Simulation summary

At the SCAN+rVV10 level, Mo3W5 [No. 65] shows a theoretical band gap of 0.0 eV.